Computed values

With r²SCAN+rVV10 with HSE06 band edges, we obtain for the point defect F(Se) in Rb2Pd3Se4 (space group Fddd) a number of singly occupied orbitals in the +1 charge state of 0.00, a number of singly occupied orbitals in the 0 charge state of 1 and a number of singly occupied orbitals in the -1 charge state of 0.00.

With r²SCAN with HSE06 band edges, we obtain for the point defect Va(Zn) in ordered Cd0.5Zn0.5S (space group Pna21) a number of singly occupied orbitals in the +2 charge state of 0.00, a number of singly occupied orbitals in the 0 charge state of 0.00, a number of singly occupied orbitals in the -1 charge state of 1 and a number of singly occupied orbitals in the -2 charge state of 0.00.

Calculations on Sb on Sn's site in Ag2MgSnS4 (space group I-4) with r²SCAN with HSE06 band edges yield a number of singly occupied orbitals in the +1 charge state of 0.00, a number of singly occupied orbitals in the 0 charge state of 1 and a number of singly occupied orbitals in the -1 charge state of 0.00.

With r²SCAN with HSE06 band edges, we obtain for the point defect Cl(O) in titanite-type CaAlSiO4F (8f (0.2, 0.43, 0.91)) a number of singly occupied orbitals in the +1 charge state of 0.00, a number of singly occupied orbitals in the 0 charge state of 1 and a number of singly occupied orbitals in the -1 charge state of 0.00.

Calculations on the point defect Al(Te) in CaAl2Te4 (space group P4/nbm) with r²SCAN+rVV10 with HSE06 band edges yield a number of singly occupied orbitals in the +3 charge state of 0.00, a number of singly occupied orbitals in the +1 charge state of 0.00, a number of singly occupied orbitals in the 0 charge state of 1, a number of singly occupied orbitals in the -1 charge state of 0.00 and a number of singly occupied orbitals in the -2 charge state of 1.

With r²SCAN with HSE06 band edges, we obtain for the point defect Ti(La) in orthorhombic La2TiO5 (Wyckoff 4c, x = 0.1, y = 0.25, z = 0.22) a number of singly occupied orbitals in the +1 charge state of 0.00, a number of singly occupied orbitals in the 0 charge state of 1 and a number of singly occupied orbitals in the -1 charge state of 0.00.

Calculations on the point defect Mg(Si) in Mg2SiO4 (space group P-3m1) with r²SCAN with HSE06 band edges (remark: further charges may be stable) yield a number of singly occupied orbitals in the 0 charge state of 2, a number of singly occupied orbitals in the -1 charge state of 1 and a number of singly occupied orbitals in the -2 charge state of 0.00.

Calculations on the point defect Li(Be) in zinc-blende BeS with r²SCAN with HSE06 band edges (remark: further charges may be stable) yield a number of singly occupied orbitals in the 0 charge state of 1 and a number of singly occupied orbitals in the -1 charge state of 0.00.

With r²SCAN+rVV10 with HSE06 band edges, we obtain for the point defect Va(Se) in GeAsSe (space group C2/m) a number of singly occupied orbitals in the 0 charge state of 0.00 and a number of singly occupied orbitals in the -1 charge state of 1.

Calculations on the point defect F(S) in Mg4P6N12S (space group I-43m) with r²SCAN with HSE06 band edges yield a number of singly occupied orbitals in the +1 charge state of 0.00, a number of singly occupied orbitals in the 0 charge state of 1, a number of singly occupied orbitals in the -1 charge state of 0.00 and a number of singly occupied orbitals in the -2 charge state of 1.

Calculations on the point defect Ge(i) in Al2GeSe (space group I-42d) with r²SCAN with HSE06 band edges yield a number of singly occupied orbitals in the +2 charge state of 0.00, a number of singly occupied orbitals in the +1 charge state of 1, a number of singly occupied orbitals in the 0 charge state of 0.00 and a number of singly occupied orbitals in the -2 charge state of 0.00.

Calculations on the point defect K(Ba) in BaSr2O3 (space group Immm) with r²SCAN with HSE06 band edges (remark: further charges may be stable) yield a number of singly occupied orbitals in the 0 charge state of 1 and a number of singly occupied orbitals in the -1 charge state of 0.00.

With r²SCAN with HSE06 band edges, we obtain for the point defect Va(Co) in YCo3O6 (space group C2/m) (2d site at (0, 0.5, 0.5)) (remark: further charges may be stable) a number of singly occupied orbitals in the 0 charge state of 3, a number of singly occupied orbitals in the -1 charge state of 2, a number of singly occupied orbitals in the -2 charge state of 1 and a number of singly occupied orbitals in the -3 charge state of 0.00.

With r²SCAN with HSE06 band edges, we obtain for C on As's site in NaCdAs (space group Pnma) a number of singly occupied orbitals in the 0 charge state of 1 and a number of singly occupied orbitals in the -1 charge state of 0.00.

Calculations on the point defect Mg(Y) in YWN3 (space group P21/m) with r²SCAN with HSE06 band edges yield a number of singly occupied orbitals in the +3 charge state of 2 and a number of singly occupied orbitals in the -1 charge state of 0.00.

With r²SCAN with HSE06 band edges, we obtain for the point defect N(O) in Li4GeO4 (space group Cmcm) (8f (0, 0.2, 0.51)) a number of singly occupied orbitals in the +1 charge state of 2, a number of singly occupied orbitals in the 0 charge state of 1 and a number of singly occupied orbitals in the -1 charge state of 0.00.

Calculations on the point defect Sb(Ge) in SrCu2GeS4 (space group P3221) with r²SCAN with HSE06 band edges yield a number of singly occupied orbitals in the +1 charge state of 0.00, a number of singly occupied orbitals in the 0 charge state of 1 and a number of singly occupied orbitals in the -1 charge state of 0.00.

With r²SCAN with HSE06 band edges, we obtain for B vacancy in Ba2BN2F (space group Pnma) a number of singly occupied orbitals in the -3 charge state of 0.00.

Calculations on the point defect O(As) in BeZnGe2As4 (space group I-4) with r²SCAN with HSE06 band edges yield a number of singly occupied orbitals in the 0 charge state of 1 and a number of singly occupied orbitals in the -1 charge state of 0.00.

Calculations on As on S's site in SrS2 (space group I4/mcm) with r²SCAN with HSE06 band edges yield a number of singly occupied orbitals in the 0 charge state of 1 and a number of singly occupied orbitals in the -1 charge state of 0.00.

With r²SCAN with HSE06 band edges, we obtain for the point defect Va(F) in SmOF (space group R-3m) (remark: further charges may be stable) a number of singly occupied orbitals in the +1 charge state of 0.00, a number of singly occupied orbitals in the 0 charge state of 1 and a number of singly occupied orbitals in the -1 charge state of 0.00.

Calculations on Pd vacancy in MgPdPt2O6 (space group Cmmm) with r²SCAN with HSE06 band edges yield a number of singly occupied orbitals in the 0 charge state of 0.00, a number of singly occupied orbitals in the -1 charge state of 1 and a number of singly occupied orbitals in the -2 charge state of 0.00.

Calculations on the point defect W(Ta) in M'-LuTaO4 with r²SCAN with HSE06 band edges yield a number of singly occupied orbitals in the +1 charge state of 0.00, a number of singly occupied orbitals in the 0 charge state of 1 and a number of singly occupied orbitals in the -1 charge state of 2.

With r²SCAN+rVV10 with HSE06 band edges, we obtain for Te vacancy in Sr3Te2S (space group I4/mmm) (remark: further charges may be stable) a number of singly occupied orbitals in the +2 charge state of 0.00, a number of singly occupied orbitals in the +1 charge state of 1 and a number of singly occupied orbitals in the 0 charge state of 0.00.

Calculations on the point defect Mg(Al) in β-GaAlO3 with r²SCAN with HSE06 band edges (remark: further charges may be stable) yield a number of singly occupied orbitals in the 0 charge state of 1 and a number of singly occupied orbitals in the -1 charge state of 0.00.

With r²SCAN+rVV10 with HSE06 band edges, we obtain for the point defect Va(S) in ordered GeSe0.875S0.125 (space group P-1) (remark: further charges may be stable) a number of singly occupied orbitals in the +2 charge state of 0.00, a number of singly occupied orbitals in the 0 charge state of 0.00, a number of singly occupied orbitals in the -1 charge state of 1 and a number of singly occupied orbitals in the -2 charge state of 0.00.

Calculations on the point defect Va(Ba) in BaSm2PtO5 (space group P4/mbm) with r²SCAN with HSE06 band edges (remark: further charges may be stable) yield a number of singly occupied orbitals in the -1 charge state of 1 and a number of singly occupied orbitals in the -2 charge state of 0.00.

Calculations on P vacancy in BeP2 (space group C2/c) (site 4e at 0 0.07 0.25) with r²SCAN with HSE06 band edges (remark: further charges may be stable) yield a number of singly occupied orbitals in the +1 charge state of 0.00, a number of singly occupied orbitals in the 0 charge state of 1 and a number of singly occupied orbitals in the -1 charge state of 0.00.

With r²SCAN with HSE06 band edges, we obtain for the point defect N(O) in ceria (CeO2) a number of singly occupied orbitals in the +3 charge state of 0.00, a number of singly occupied orbitals in the +2 charge state of 1, a number of singly occupied orbitals in the +1 charge state of 0.00 and a number of singly occupied orbitals in the -1 charge state of 0.00.

With r²SCAN+rVV10 with HSE06 band edges, we obtain for the point defect O(F) in BaSb2F12 (space group P-1) (Wyckoff position 2i (0.13, 0.46, 0.85)) (remark: further charges may be stable) a number of singly occupied orbitals in the +3 charge state of 0.00, a number of singly occupied orbitals in the +2 charge state of 1, a number of singly occupied orbitals in the +1 charge state of 0.00, a number of singly occupied orbitals in the 0 charge state of 1 and a number of singly occupied orbitals in the -1 charge state of 0.00.

With r²SCAN with HSE06 band edges, we obtain for the point defect B(i) in Ag2GaBO4 (space group I-4) (remark: further charges may be stable) a number of singly occupied orbitals in the +3 charge state of 0.00, a number of singly occupied orbitals in the +2 charge state of 1 and a number of singly occupied orbitals in the +1 charge state of 0.00.

Calculations on the point defect Va(Sr) in Sr2Bi2O7 (space group Imma) (Wyckoff 4c, x = 0.25, y = 0.25, z = 0.25) with r²SCAN with HSE06 band edges yield a number of singly occupied orbitals in the +3 charge state of 1, a number of singly occupied orbitals in the +2 charge state of 2, a number of singly occupied orbitals in the +1 charge state of 1, a number of singly occupied orbitals in the 0 charge state of 0.00 and a number of singly occupied orbitals in the -2 charge state of 0.00.